Calculated properties

1. S/Ag(111) with 3.5 S atoms nm⁻² adsorbed on the originally clean surface, 0.86 nm² cell: r²SCAN+rVV10 (remark: from a provisional projection) average back-bond ICOHP to Ag before surface modification (bonds that stay intact, surface Ag that receives 1 added S) -0.62 eV, bond-averaged ICOHP for intact back bonds from surface Ag with 1 added S to neighboring Ag, after modification -0.57 eV